First-principles data

Calculations on NiVSb (F-43m) (double counting: fixed, kelvin: 600) with PBEsol+DMFT at 600 K with a fixed double counting, paramagnetic yield an E<sub>g</sub> (DMFT, paramagnetic) of 0.0 eV, a DMFT mass enhancement of 3.3, a DMFT Sommerfeld coefficient per mole of formula units of 101.6 mJ/(mol K²), a max. long-lived local moment m<sub>z</sub> (DMFT, PM phase) of 2.1 μB and a largest instantaneous local magnetic moment along one axis from DMFT of 2.68 μB. Calculations on Rb4ZnBi2 (C2221) with r2SCAN+rVV10 yield a volume per atom of 44.2 Å3/atom.